| crystal | symmetry | functional | remark | result |
|---|---|---|---|---|
| ordered Hf0.25Ti0.75N | Cmmm | r²SCAN+DMFT at 600 K with no U on the anions | - | optical spectral weight ratio SW_DMFT/SW_band (0.5 eV cutoff) 92 %; DMFT-calculated visible light transmission (VLT) through a 10 nm metal layer 69 %; DMFT solar absorptance of a flat surface 25.4 %; absorption coefficient at a wavelength of 5000 nm from dynamical mean-field theory 71.3 per μm; reflectivity at 5000 nm (DMFT) 97 %; band gap in the paramagnetic state (DMFT optics) 0.0 eV |
| Ti2ZnN | Cmcm | r²SCAN+DMFT at 600 K with no U on the anions | - | optical spectral weight ratio SW_DMFT/SW_band (0.5 eV cutoff) 96 %; DMFT-calculated visible light transmission (VLT) through a 10 nm metal layer 24 %; DMFT solar absorptance of a flat surface 44.8 %; absorption coefficient at a wavelength of 5000 nm from dynamical mean-field theory 26.8 per μm; reflectivity at 5000 nm (DMFT) 84 %; band gap in the paramagnetic state (DMFT optics) 0.0 eV |
| Ti2GaN | P63/mmc | r²SCAN+DMFT at 600 K with no U on the anions | - | optical spectral weight ratio SW_DMFT/SW_band (0.5 eV cutoff) 99 %; DMFT-calculated visible light transmission (VLT) through a 10 nm metal layer 23 %; DMFT solar absorptance of a flat surface 44.2 %; absorption coefficient at a wavelength of 5000 nm from dynamical mean-field theory 32.0 per μm; reflectivity at 5000 nm (DMFT) 91 %; band gap in the paramagnetic state (DMFT optics) 0.0 eV |
| Ti5CN4 | R-3m | r²SCAN+DMFT at 600 K with no U on the anions | - | optical spectral weight ratio SW_DMFT/SW_band (0.5 eV cutoff) 90 %; visible light transmittance of a 10 nm film (DMFT) 65.3 %; solar absorptance αs of the smooth metallic surface (DMFT) 36 %; absorption coefficient at a wavelength of 633 nm from dynamical mean-field theory 41.5 per μm; reflectivity at 633 nm (DMFT) 54 %; band gap in the paramagnetic state (DMFT optics) 0.0 eV |
| MgNi4O6 | Cmcm | r²SCAN+DMFT at 600 K with no U on the anions | - | optical spectral weight ratio SW_DMFT/SW_band (0.5 eV cutoff) 29 %; DMFT-calculated visible light transmission (VLT) through a 10 nm metal layer 64 %; DMFT solar absorptance of a flat surface 63.9 %; absorption coefficient at a wavelength of 5000 nm from dynamical mean-field theory 16.9 per μm; reflectivity at 5000 nm (DMFT) 74 %; band gap in the paramagnetic state (DMFT optics) 0.0 eV |
| Ti10O13 | C2/m | r²SCAN+DMFT at 600 K with no U on the anions | - | optical spectral weight ratio SW_DMFT/SW_band (0.5 eV cutoff) 88 %; DMFT-calculated visible light transmission (VLT) through a 10 nm metal layer 61 %; DMFT solar absorptance of a flat surface 30.2 %; absorption coefficient at a wavelength of 5000 nm from dynamical mean-field theory 38.9 per μm; reflectivity at 5000 nm (DMFT) 86 %; band gap in the paramagnetic state (DMFT optics) 0.0 eV |
| Ti4VN4 | I4/m | r²SCAN+DMFT at 600 K with no U on the anions | - | optical spectral weight ratio SW_DMFT/SW_band (0.5 eV cutoff) 95 %; DMFT-calculated visible light transmission (VLT) through a 10 nm metal layer 27 %; DMFT solar absorptance of a flat surface 37.7 %; absorption coefficient at a wavelength of 5000 nm from dynamical mean-field theory 31.4 per μm; reflectivity at 5000 nm (DMFT) 86 %; band gap in the paramagnetic state (DMFT optics) 0.0 eV |
| Ti4PN3 | P63/mmc | r²SCAN+DMFT at 600 K with no U on the anions | - | optical spectral weight ratio SW_DMFT/SW_band (0.5 eV cutoff) 99 %; DMFT-calculated visible light transmission (VLT) through a 10 nm metal layer 36 %; DMFT solar absorptance of a flat surface 35.1 %; absorption coefficient at a wavelength of 5000 nm from dynamical mean-field theory 28.9 per μm; reflectivity at 5000 nm (DMFT) 85 %; band gap in the paramagnetic state (DMFT optics) 0.0 eV |
| 6H-perovskite NaBa3Ru2O9 | - | r²SCAN+DMFT at 600 K with no U on the anions | - | optical spectral weight ratio SW_DMFT/SW_band (0.5 eV cutoff) 70 %; visible light transmittance of a 10 nm film (DMFT) 69.1 %; solar absorptance αs of the smooth metallic surface (DMFT) 77 %; absorption coefficient at a wavelength of 633 nm from dynamical mean-field theory 9.9 per μm; reflectivity at 633 nm (DMFT) 19 %; band gap in the paramagnetic state (DMFT optics) 0.0 eV |
| Ti8C2N3 | C2/m | r²SCAN+DMFT at 600 K with no U on the anions | - | optical spectral weight ratio SW_DMFT/SW_band (0.5 eV cutoff) 96 %; DMFT-calculated visible light transmission (VLT) through a 10 nm metal layer 27 %; DMFT solar absorptance of a flat surface 46 %; absorption coefficient at a wavelength of 5000 nm from dynamical mean-field theory 26.8 per μm; reflectivity at 5000 nm (DMFT) 85 %; band gap in the paramagnetic state (DMFT optics) 0.0 eV |
| Al2VO5 | Cmcm | r²SCAN+DMFT at 600 K with no U on the anions | as a metal, which may be false | optical spectral weight ratio SW_DMFT/SW_band (0.5 eV cutoff) 8 %; DMFT-calculated visible light transmission (VLT) through a 10 nm metal layer 94 %; solar absorptance αs of the smooth metallic surface (DMFT) 88 %; absorption coefficient at a wavelength of 633 nm from dynamical mean-field theory 1.2 per μm; reflectivity at 633 nm (DMFT) 12 %; paramagnetic-phase gap from DMFT optics 0.0 eV |
| PbIr2O6 | P-31m | r²SCAN+DMFT at 600 K with no U on the anions | - | optical spectral weight ratio SW_DMFT/SW_band (0.5 eV cutoff) 103 %; visible light transmittance of a 10 nm film (DMFT) 69.2 %; solar absorptance αs of the smooth metallic surface (DMFT) 63 %; absorption coefficient at a wavelength of 633 nm from dynamical mean-field theory 22.9 per μm; reflectivity at 633 nm (DMFT) 22 %; band gap in the paramagnetic state (DMFT optics) 0.0 eV |
| KIr2O6 | P-31m | r²SCAN+DMFT at 600 K with no U on the anions | - | optical spectral weight ratio SW_DMFT/SW_band (0.5 eV cutoff) 96 %; visible light transmittance of a 10 nm film (DMFT) 84.6 %; solar absorptance αs of the smooth metallic surface (DMFT) 63 %; absorption coefficient at a wavelength of 633 nm from dynamical mean-field theory 14.7 per μm; reflectivity at 633 nm (DMFT) 36 %; band gap in the paramagnetic state (DMFT optics) 0.0 eV |
| HfTi4N4 | I4/m | r²SCAN+DMFT at 600 K with no U on the anions | - | optical spectral weight ratio SW_DMFT/SW_band (0.5 eV cutoff) 94 %; DMFT-calculated visible light transmission (VLT) through a 10 nm metal layer 29 %; DMFT solar absorptance of a flat surface 37 %; absorption coefficient at a wavelength of 5000 nm from dynamical mean-field theory 38.8 per μm; reflectivity at 5000 nm (DMFT) 91 %; band gap in the paramagnetic state (DMFT optics) 0.0 eV |
| MgTaN2 | R-3m | r²SCAN+DMFT at 600 K with no U on the anions | - | optical spectral weight ratio SW_DMFT/SW_band (0.5 eV cutoff) 95 %; visible light transmittance of a 10 nm film (DMFT) 89.7 %; solar absorptance αs of the smooth metallic surface (DMFT) 47 %; absorption coefficient at a wavelength of 633 nm from dynamical mean-field theory 18.4 per μm; reflectivity at 633 nm (DMFT) 54 %; band gap in the paramagnetic state (DMFT optics) 0.0 eV |
| AlTi7N8 | Fm-3m | r²SCAN+DMFT at 600 K with no U on the anions | - | optical spectral weight ratio SW_DMFT/SW_band (0.5 eV cutoff) 90 %; DMFT-calculated visible light transmission (VLT) through a 10 nm metal layer 73 %; DMFT solar absorptance of a flat surface 31.5 %; absorption coefficient at a wavelength of 5000 nm from dynamical mean-field theory 53.9 per μm; reflectivity at 5000 nm (DMFT) 94 %; band gap in the paramagnetic state (DMFT optics) 0.0 eV |
| ScTi2N3 | Immm | r²SCAN+DMFT at 600 K with no U on the anions | - | optical spectral weight ratio SW_DMFT/SW_band (0.5 eV cutoff) 95 %; DMFT-calculated visible light transmission (VLT) through a 10 nm metal layer 79 %; DMFT solar absorptance of a flat surface 36.9 %; absorption coefficient at a wavelength of 5000 nm from dynamical mean-field theory 57.2 per μm; reflectivity at 5000 nm (DMFT) 96 %; band gap in the paramagnetic state (DMFT optics) 0.0 eV |
| MgTi4N5 | Immm | r²SCAN+DMFT at 600 K with no U on the anions | - | optical spectral weight ratio SW_DMFT/SW_band (0.5 eV cutoff) 90 %; visible light transmittance of a 10 nm film (DMFT) 73.9 %; solar absorptance αs of the smooth metallic surface (DMFT) 45 %; absorption coefficient at a wavelength of 633 nm from dynamical mean-field theory 35.2 per μm; reflectivity at 633 nm (DMFT) 47 %; band gap in the paramagnetic state (DMFT optics) 0.0 eV |
| Ti4GeN2 | Cmcm | r²SCAN+DMFT at 600 K with no U on the anions | - | optical spectral weight ratio SW_DMFT/SW_band (0.5 eV cutoff) 95 %; DMFT-calculated visible light transmission (VLT) through a 10 nm metal layer 30 %; DMFT solar absorptance of a flat surface 43.7 %; absorption coefficient at a wavelength of 5000 nm from dynamical mean-field theory 26.0 per μm; reflectivity at 5000 nm (DMFT) 84 %; band gap in the paramagnetic state (DMFT optics) 0.0 eV |
| Ga2Ti5N3 | R-3m | r²SCAN+DMFT at 600 K with no U on the anions | - | optical spectral weight ratio SW_DMFT/SW_band (0.5 eV cutoff) 101 %; DMFT-calculated visible light transmission (VLT) through a 10 nm metal layer 25 %; DMFT solar absorptance of a flat surface 41.4 %; absorption coefficient at a wavelength of 5000 nm from dynamical mean-field theory 25.7 per μm; reflectivity at 5000 nm (DMFT) 84 %; band gap in the paramagnetic state (DMFT optics) 0.0 eV |